Simulation summary

Crystal & System & Theory & Remark & log10 of the net turnover frequency in s⁻¹ at 250 °C, neglecting competing reactions & log10 of the net turnover frequency in s⁻¹ at 400 °C, neglecting competing reactions & log10 of the net turnover frequency in s⁻¹ at 550 °C, neglecting competing reactions \\
\hline
amorphous Al$_2$O$_3$ surface with an OH density of 7.2 nm⁻² & reaction MoCl5 → MoCl4* + Cl* at a full inhibitor layer of isopropanol (bound by iPrOH + OH* → C3H7O* + H2O; 3.6 per nm²), less one molecule per cell,, in-plane cell area 1.11 nm², pressure of the gas 10 Pa & transition-state theory on HSE06-D3(BJ)//r2SCAN+rVV10 & not checked against measurements; a product has no bond to the surface, and might desorb; a surface atom is drawn up, over an unknown barrier; from a constrained structure, not a true saddle; one patch of a glass that a learned potential made; other bonds change too; the product can fall back, so it assumes a further step that takes 1 s; the slab has a lower form; with estimated vibrations & 4.1 & 1.3 & -1.5 \\